pyrite PtP2, neutral P monovacancy, 24-atom cell, P-rich; r2SCAN; formation enthalpy 3.77 eV
beta-MoZnO4, Sb incorporated on the Mo sublattice, 1 in 4; PBEsol; net spin magnetic moment per cell 0.992 Bohr magnetons; largest single-site spin moment (m_max) 0.172 Bohr magnetons
Zn3MgSe3Te (11-20) (No. 156), 4.1 Å film; HSE06; calculated band gap 3.68 eV
CdAs2 (No. 98), Sr incorporated on the Cd sublattice, 1 in 16; r2SCAN; substitution energy E_sub -1.69 eV
VSiSb (100) (No. 129), 3.5 Å film; HSE12s; electron affinity χ 4.15 eV
ScNiSi3 (Cmmm); BEEF-vdW; N(E) within ~0.2 eV of EF 0.268 states/eV per atom
Ag2Pt3W (No. 123); PBEsol; N(E) within ~0.4 eV of EF 0.609 states/eV per atom
Fe2Pt2PdNi (Cm); PBEsol; magnetization M 1.28 μ_B/atom